Calculated properties

DFT (r2SCAN) run on NbAl₃ (niobium trialuminide) (#139), S bound to the Al vacancy, most favorable of the nonequivalent Al sites, S surrounded by 4 Nb and 8 Al atoms finished: shortest S-Nb interatomic distance = 2.64 Å, shortest S-Al interatomic distance = 2.72 Å, off-center displacement of S from the vacancy at the nearest ideal Al site = 0.28 Å